First-principles data

the reaction Al(CH3CH(CH2)CH3)2F* → Al(CH3CH(CH2)CH3)F* + CH3CH(CH2)CH3* on Al-terminated NiAl(100) | RPBE//rev-vdW-DF2 (remark: the barrier may be far too high, as the top wasn't joined to the reactant; no saddle, as the path falls straight to the products) | maximum energy along the proposed reaction path, relative to the adsorbed reactant: 0.14 eV | maximum energy along the proposed reaction path, relative to the gas-phase reactant: -0.81 eV
reaction AlH3(N(CH3)3)* → AlH3* + N(CH3)3* on Al-terminated RuAl(100) precovered with 3.1 (Cp) per nm², 1.61 nm² surface supercell | RPBE//rev-vdW-DF2 (remark: no saddle, and the path may rise further; the reactant is unbound in this method, so this means little) | maximum energy along the proposed reaction path, relative to the adsorbed reactant: 0.28 eV
reaction HfCp(NH)Cl3* → Hf(HCl)CpNCl2* on Hf/N-terminated HfN(100) | RPBE//rev-vdW-DF2 (remark: probably too high; no saddle, and the path may rise further; the top lies below the separated reactants or products) | maximum energy along the proposed reaction path, relative to the adsorbed reactant: 2.94 eV
the reaction SiF2I* → SiF2* + I* on Mo/Si-terminated tetragonal MoSi2(110) | RPBE//rev-vdW-DF2 (remark: no saddle, and the path may rise further; the top lies below the separated reactants or products) | maximum energy along the proposed reaction path, relative to the adsorbed reactant: 0.05 eV
reaction Cu(iPr-amd)* → Cu* + iPr-amd* on Al-terminated θ-CuAl2(001) precovered with 0.5 iPr-amd per nm², 1.83 nm² cell, iPr-amd: N,N'-diisopropylacetamidinate | r²SCAN+rVV10//rev-vdW-DF2 (remark: the same calculation in rev-vdW-DF2 missed its lab check on clean surfaces' barriers; the surface itself rearranges; the barrier may be far too high, as the top wasn't joined to the reactant; no saddle, as the path falls straight to the products) | maximum energy along the proposed reaction path, relative to the adsorbed reactant: 0.39 eV | maximum energy along the proposed reaction path, relative to the gas-phase reactant: -4.21 eV
elementary step SiH3N(CH3)2* → N(CH3)2* + SiH3* on the Si-terminated C54-TiSi2(111) slab bearing 8.8 CH3 species per nm², 1.36 nm² surface supercell | optB88-vdW//rev-vdW-DF2 (remark: the same calculation in rev-vdW-DF2 missed its lab check on clean surfaces' barriers; the surface itself rearranges; an adsorbed state may be short-lived; it may split as it lands; the barrier may be far too high, as the path may not begin at the reactant's lowest pose; the layer rearranges into a higher form than its reference, and a lower one may exist; may include a further rebuilding of the surface; the barrier may be far too high, as the top wasn't joined to the reactant; no saddle, as the path falls straight to the products) | maximum energy along the proposed reaction path, relative to the adsorbed reactant: 2.44 eV
Ir(hfac)(ads) → Ir(ads) + hfac(ads) on Ir(100), hfac: hexafluoroacetylacetonate | rev-vdW-DF2 (remark: this method missed its lab check; an earlier saddle may be higher; no saddle was found on the path) | maximum energy along the proposed reaction path, relative to the adsorbed reactant: 0.79 eV
the reaction NiCp(NO)* → Ni(NO)* + (Cp)* on Ni/Si-terminated NiSi(010) (axes b < a < c) | optB88-vdW//rev-vdW-DF2 (remark: the same calculation in rev-vdW-DF2 missed its lab check; no saddle, and the path may rise further) | maximum energy along the proposed reaction path, relative to the adsorbed reactant: 0.82 eV | maximum energy along the proposed reaction path, relative to the gas-phase reactant: -2.12 eV